Fe2CoNi3 in P-3m1, (10-10) surface, 8.5 Å film
functional: PBEsol
⟨dNN⟩: 2.406 Å
geometric slab thickness excluding atomic radii: 7.689 Å
shortest interatomic distance: 2.375 Å

monoclinic Hf4ZrS4Se6 in Cm, sheet, 1-layer slab
functional: r2SCAN+D3(BJ)
⟨dNN⟩: 2.591 Å
vertical height h between the lowest and highest atoms: 3.268 Å
lattice parameter along the a axis: 3.725 Å
lattice parameter b: 32.13 Å

monoclinic Pt2Se3Te in C2/m, sheet, 3 monolayers
functional: r2SCAN+rVV10
⟨dNN⟩: 2.538 Å
vertical height h between the lowest and highest atoms: 13.96 Å
mean interlayer d-spacing: 5.439 Å

orthorhombic Ta8Pt in Fmmm, (0 0 1) surface, 20.5 Å thick film
functional: r2SCAN
⟨dNN⟩: 2.782 Å
geometric slab thickness excluding atomic radii: 18.21 Å
shortest interatomic distance: 2.745 Å

Ti5VGa6 in Immm, (001) surface, 11.7 Å film
functional: r2SCAN
⟨dNN⟩: 2.731 Å
geometric slab thickness excluding atomic radii: 9.820 Å
shortest interatomic distance: 2.687 Å

trigonal B4P3As in P3m1, (11-20) surface, 6.5 Å thick film
functional: HSE06
⟨dNN⟩: 1.907 Å
geometric slab thickness excluding atomic radii: 5.349 Å
shortest interatomic distance: 1.856 Å

tetragonal IrRh8 in I4/mmm, (0 0 1) surface, 3.8 Å thick film
functional: r2SCAN
⟨dNN⟩: 2.554 Å
geometric slab thickness excluding atomic radii: 1.844 Å
shortest interatomic distance: 2.525 Å

W2MoS4Te2 in Cm, sheet, 2 layers
functional: HSE06+D3
⟨dNN⟩: 2.455 Å
vertical height h between the lowest and highest atoms: 10.22 Å
mean interlayer d-spacing: 6.707 Å

Ag3Sn4 in C2/m, (001) surface, 16.6 Å film
functional: r2SCAN
⟨dNN⟩: 2.840 Å
geometric slab thickness excluding atomic radii: 14.67 Å
shortest interatomic distance: 2.788 Å

tetragonal CdIn2GeAs4 in I-42m, (1 0 0) surface, 9.0 Å thick film
functional: r2SCAN
⟨dNN⟩: 2.605 Å
geometric slab thickness excluding atomic radii: 8.942 Å
shortest interatomic distance: 2.479 Å

hexagonal Pd3Cu in P6_3/mmc, (0001) surface, 8.9 Å thick film
functional: r2SCAN
⟨dNN⟩: 2.676 Å
geometric slab thickness excluding atomic radii: 6.704 Å
shortest interatomic distance: 2.666 Å

NbSi2C3 in Imm2, (100) surface, 9.4 Å film
functional: r2SCAN
⟨dNN⟩: 1.884 Å
geometric slab thickness excluding atomic radii: 7.968 Å
shortest interatomic distance: 1.806 Å

La2PdCuO6, (11-20) film, thickness ~8 Å, Se replacing the outermost O atoms
functional: PBEsol
⟨dNN⟩: 2.095 Å
vertical height h between the lowest and highest atoms: 9.433 Å
nearest-neighbour separation between a substitutional atom and the host film: 2.296 Å

Mg6Pd2Cu in P-3m1, (11-20) surface, 9.1 Å film
functional: r2SCAN
⟨dNN⟩: 2.655 Å
geometric slab thickness excluding atomic radii: 7.516 Å
shortest interatomic distance: 2.534 Å

LaNi3Zn2, (110) film, about 12 Å thick, orientation given in the ordered crystal's axes, with cobalt in place of the outermost nickel
functional: PBEsol
⟨dNN⟩: 2.421 Å
vertical height h between the lowest and highest atoms: 10.55 Å
nearest-neighbour separation between a substitutional atom and the host film: 2.210 Å

tetragonal MgRh4Ge6 in I-42m, (0 0 1) surface, 9.0 Å thick film
functional: r2SCAN
⟨dNN⟩: 2.455 Å
geometric slab thickness excluding atomic radii: 8.329 Å
shortest interatomic distance: 2.381 Å

tetragonal Pd4As in P-42_1c, (1 0 1) surface, 7.6 Å thick film
functional: r2SCAN
⟨dNN⟩: 2.395 Å
geometric slab thickness excluding atomic radii: 7.752 Å
shortest interatomic distance: 2.317 Å

monoclinic BaAgF6 in C2/m, (0 1 0) surface, 3.8 Å thick film
functional: r2SCAN
⟨dNN⟩: 2.071 Å
geometric slab thickness excluding atomic radii: 2.623 Å
shortest interatomic distance: 1.927 Å

orthorhombic Co2Pd2Ni3 in Imm2, (1 0 0) surface, 5.1 Å thick film
functional: r2SCAN
⟨dNN⟩: 2.413 Å
geometric slab thickness excluding atomic radii: 4.053 Å
shortest interatomic distance: 2.360 Å

tetragonal Mg5Pd4Sn in P4/mmm, (1 1 0) surface, 6.6 Å thick film
functional: r2SCAN
⟨dNN⟩: 2.734 Å
geometric slab thickness excluding atomic radii: 5.095 Å
shortest interatomic distance: 2.591 Å

rhombohedral ScZrN2 in R-3m, (10-10) surface, 9.2 Å thick film
functional: r2SCAN
⟨dNN⟩: 2.133 Å
geometric slab thickness excluding atomic radii: 8.061 Å
shortest interatomic distance: 1.965 Å

tetragonal Hf2PdCu in P4/mmm, (1 1 0) surface, 4.6 Å thick film
functional: r2SCAN
⟨dNN⟩: 2.644 Å
geometric slab thickness excluding atomic radii: 2.381 Å
shortest interatomic distance: 2.632 Å

tetragonal MoRh4Pt4 in I4/mmm, (1 0 0) surface, 4.1 Å thick film
functional: r2SCAN
⟨dNN⟩: 2.612 Å
geometric slab thickness excluding atomic radii: 2.710 Å
shortest interatomic distance: 2.403 Å

W2MoCrN4 in P-6m2, (11-20) surface, 4.2 Å film
functional: r2SCAN
⟨dNN⟩: 2.031 Å
geometric slab thickness excluding atomic radii: 2.765 Å
shortest interatomic distance: 1.935 Å

Nb4InTe4Se4 in F-43m, (001) surface, 5.5 Å film
functional: r2SCAN
⟨dNN⟩: 2.619 Å
geometric slab thickness excluding atomic radii: 3.285 Å
shortest interatomic distance: 2.492 Å

Ni4Cu3Al in I4/mmm, (100) surface, 3.6 Å film
functional: r2SCAN
⟨dNN⟩: 2.400 Å
geometric slab thickness excluding atomic radii: 2.134 Å
shortest interatomic distance: 2.396 Å

CoCu5Al4 in C2/m, (010) surface, 5.9 Å film
functional: r2SCAN
⟨dNN⟩: 2.447 Å
geometric slab thickness excluding atomic radii: 4.220 Å
shortest interatomic distance: 2.431 Å

hexagonal YAuSi in P-62m, (10-10) surface, 12.0 Å thick film
functional: r2SCAN
⟨dNN⟩: 2.700 Å
geometric slab thickness excluding atomic radii: 10.96 Å
shortest interatomic distance: 2.577 Å

orthorhombic LiO in Pnma, (0 0 1) surface, 12.3 Å thick film
functional: HSE06
⟨dNN⟩: 1.712 Å
geometric slab thickness excluding atomic radii: 10.56 Å
shortest interatomic distance: 1.464 Å

LaBi3, (100) film, about 9 Å thick ({110} on the underlying tetragonal axes), with Sb for the outermost Bi
functional: PBEsol
⟨dNN⟩: 3.238 Å
vertical height h between the lowest and highest atoms: 7.294 Å
nearest-neighbour separation between a substitutional atom and the host film: 3.366 Å

orthorhombic ZrCoSi3 in Cmmm, (1 0 0) surface, 7.6 Å thick film
functional: r2SCAN
⟨dNN⟩: 2.336 Å
geometric slab thickness excluding atomic radii: 6.064 Å
shortest interatomic distance: 2.152 Å

rhombohedral Sc2SnN in R-3m, (11-20) surface, 9.8 Å thick film
functional: r2SCAN
⟨dNN⟩: 2.358 Å
geometric slab thickness excluding atomic radii: 8.363 Å
shortest interatomic distance: 2.072 Å